When Mo2O5 [C2/c] is calculated with r2SCAN+U, the bulk modulus is 55 GPa.
We ran r2SCAN+rVV10 on MoThHgSe$_{6}$ [P1, No. 1] and found that its energy of formation is -0.97 eV/atom.
We ran r2SCAN+U on FeMnF$_{5}$ [Cmcm, No. 63] and found that its net moment is 0.00 μB/atom.
When PtGa2SiS6 [R-3m] is calculated with r2SCAN+rVV10, the density is 4.72 g/cm³, the energy above competing phases is 235 meV/atom, the cohesive energy is 4.05 eV/atom and the states at Fermi level is 0.11 per eV per atom.
When Ag2NbO3 [P-3] is calculated with r²SCAN, the net moment is 0.00 μB/atom.
When Mn$_{4}$Ti$_{3}$Sb [Im$\bar{3}$m, No. 229] is calculated with r²SCAN, the bulk modulus is 47 GPa.
We ran r2SCAN+U on MnSrSiO$_{5}$ [P6$_{3}$/mmc, No. 194] and found that its density is 4.59 g/cm³.
We ran r2SCAN+rVV10 on CrAlZn$_{3}$N$_{4}$ [P2$_{1}$/c, No. 14] and found that its density is 5.75 g/cm³, its energy above competing phases is 83 meV/atom and its cohesive energy is 4.07 eV/atom.
When TiFe$_{3}$O$_{6}$ [Cm, No. 8] is calculated with r2SCAN+U, the volume is 10.9 Å³/atom.
We ran r²SCAN on NiCo$_{2}$ [P$\bar{3}$m1, No. 164] and found that its density is 8.97 g/cm³, its energy above competing phases is 39 meV/atom, its cohesive energy is 4.68 eV/atom and its states at Fermi level is 0.60 per eV per atom.
When CuMgV2O6 [P-1, No. 2] is calculated with r2SCAN+U, the density is 4.33 g/cm³ and the energy above competing phases is 20 meV/atom.
When Ti2MoFe6 [I41/amd] is calculated with r²SCAN, the bulk modulus is 163 GPa.
We ran r2SCAN+U on TiReO4 [I41md, No. 109] and found that its largest atomic moment is 1.26 μB, its magnetisation is 0.00 T and its lead of parallel spins over the best other order is -119 meV per magnetic atom.
When the (010) surface of Be2SiO4 [Pc] is calculated with r²SCAN, the ionization energy is 7.30 eV.
We ran r2SCAN fit to orders on OsSr$_{3}$LiO$_{6}$ [R$\bar{3}$c, No. 167] (transition: Néel) and found that its mean-field Néel temperature by the fit to orders is 144 K, its Curie-Weiss temperature by the fit to orders is -165 K, its magnon bandwidth by the fit to orders is 25 meV and its magnon speed by the fit to orders is 17.1 km/s.
When AgK$_{5}$S$_{2}$ [I4/mcm, No. 140] is calculated with r²SCAN, the bulk modulus is 9 GPa.